{"compound": "p(2×2)-reconstructed Si(100) (initially bare, buckled dimers) after an uptake of 16.9 F atoms nm⁻²", "system": "one impact of a neutral 25 eV Ar atom, normal incidence, aimed 0.1 Å from the highest Si atom, on a line passing 1.43 Å from an F 0.7 Å above the top and 1.53 Å from an F 0.7 Å above the top, slab at 0 K", "method": "r2SCAN+rVV10 on r2SCAN geometries", "remark": "not checked against measurements; one trajectory, not a mean", "residual energy change ΔE (relaxed slab and departed species at rest minus unperturbed slab and free projectile) [eV]": 4.65}
{"compound": "reconstructed variant of F-bearing amorphous SiO2", "system": "one impact of a neutral 5 eV O atom, perpendicular impact, aimed 0.56 Å laterally from a F atom lying 1.4 Å beneath the top and 0.92 Å from a Si atom 2.3 Å beneath the top, 0 K slab", "method": "r2SCAN+rVV10 on r2SCAN geometries", "remark": "not checked against measurements; one trajectory, not a mean; a learned potential made the glass", "irreversible energy change: relaxed slab with the O and all ejecta at rest, over the untouched slab and the free projectile [eV]": -0.29}
{"compound": "bare W(100)", "system": "one impact of a neutral 15 eV He atom, incident along the normal, on a line that passes 1.21 Å from W at the top and 1.58 Å from W at the top, slab at 0 K", "method": "r2SCAN+rVV10 on r2SCAN geometries", "remark": "not checked against measurements; one trajectory, not a mean; too near zero to tell its sign", "residual energy change ΔE (relaxed slab and departed species at rest minus unperturbed slab and free projectile) [eV]": -0.11}
{"compound": "reconstructed variant of F-bearing amorphous Al2O3", "system": "one impact of a neutral 35 eV Ar atom, θ_i = 0°, b = 1.32 Å from F at +0.7 Å and 1.45 Å from Al at −0.5 Å relative to the top, T_slab = 0 K", "method": "r2SCAN+rVV10 on r2SCAN geometries", "remark": "not checked against measurements; one trajectory, not a mean; a learned potential made the glass", "residual energy change ΔE (relaxed slab and departed species at rest minus unperturbed slab and free projectile) [eV]": 0.63}
{"compound": "fluorinated monoclinic HfO2(-111), with 18.3 F per nm²", "system": "one impact of a neutral 25 eV Cl atom, incident along the normal, on a line that passes 1.14 Å from F 1.0 Å above the top and 1.30 Å from Hf 0.5 Å below the top, slab at 0 K", "method": "PBEsol on r2SCAN geometries", "remark": "not checked against measurements; one trajectory, not a mean; too near zero to tell its sign", "residual energy change ΔE (relaxed slab and departed species at rest minus unperturbed slab and free projectile) [eV]": 0.01}
{"compound": "Si0.5Ge0.5(100)-(2×1), with one Cl on each dimer atom", "system": "one impact of a neutral 25 eV Ne atom, incident along the normal, aimed at a point 0.1 Å from the highest Si atom, on a line that passes 0.64 Å from Cl 1.9 Å above the top and 0.10 Å from Si at the top, slab at 0 K", "method": "r2SCAN", "remark": "not checked against measurements; one trajectory, not a mean", "residual energy change ΔE (relaxed slab and departed species at rest minus unperturbed slab and free projectile) [eV]": 3.86}
{"compound": "clean Al(111)", "system": "one impact of a neutral 25 eV Ar atom, at normal incidence, aiming point 0.1 Å from the highest Al atom, line of incidence 0.10 Å from surface Al and 1.54 Å from Al at a depth of 2.5 Å, substrate at 0 K", "method": "r2SCAN+rVV10 on r2SCAN geometries", "remark": "not checked against measurements; one trajectory, not a mean", "residual energy change ΔE (relaxed slab and departed species at rest minus unperturbed slab and free projectile) [eV]": 3.23}